DFT results

1. MgZnSiO₄ (I2₁2₁2₁), +1% uniaxial strain along [010]: GGA-PBEsol theoretical direct band gap 3.514 eV